formula	system	functional	remark	result
layer of adsorbed CHC on N-terminated ε-TaN(10-11)	1.12 nm² cell	optB88-vdW//rev-vdW-DF2	not checked against measurements; the surface itself rearranges; at best metastable in rev-vdW-DF2; lies above a mixture of thinner and denser layers in rev-vdW-DF2	average formation energy per adsorbate with respect to CH4 and H2 gases, 8.0 adsorbates/nm² 3.23 eV
adlayer of (CH3)3CN on the Si termination of NbSi2(10-12)	2.05 nm² cell	RPBE//rev-vdW-DF2	not checked against measurements	adsorbate formation energy, averaged over all adsorbates at 0.5/nm², with respect to CH4(g), NH3(g) and H2(g) 3.45 eV; adsorbate formation energy, averaged over all adsorbates at 1.0/nm², with respect to CH4(g), NH3(g) and H2(g) 3.44 eV; adsorbate formation energy, averaged over all adsorbates at 1.5/nm², with respect to CH4(g), NH3(g) and H2(g) 3.47 eV; adsorbate formation energy, averaged over all adsorbates at 2.0/nm², with respect to CH4(g), NH3(g) and H2(g) 3.49 eV; adsorbate formation energy, averaged over all adsorbates at 2.4/nm², with respect to CH4(g), NH3(g) and H2(g) 3.63 eV; adsorbate formation energy, averaged over all adsorbates at 2.9/nm², with respect to CH4(g), NH3(g) and H2(g) 3.74 eV
an adlayer of CH3C on Ir(111)	1.03 nm² cell	rev-vdW-DF2	-	average formation energy per adsorbate with respect to CH4 and H2 gases, 1.0 adsorbates/nm² 0.64 eV; average formation energy per adsorbate with respect to CH4 and H2 gases, 2.9 adsorbates/nm² 0.71 eV; average formation energy per adsorbate with respect to CH4 and H2 gases, 3.9 adsorbates/nm² 0.75 eV; average formation energy per adsorbate with respect to CH4 and H2 gases, 4.8 adsorbates/nm² 0.80 eV; average formation energy per adsorbate with respect to CH4 and H2 gases, 5.8 adsorbates/nm² 0.84 eV; average formation energy per adsorbate with respect to CH4 and H2 gases, 6.8 adsorbates/nm² 0.89 eV
CHC adsorbed on Ru/Si-terminated CsCl-type RuSi(110)	0.97 nm² cell	r²SCAN+rVV10//rev-vdW-DF2	not checked against measurements; lies above a mixture of thinner and denser layers in rev-vdW-DF2	average formation energy per adsorbate with respect to CH4 and H2 gases, 8.2 adsorbates/nm² 4.17 eV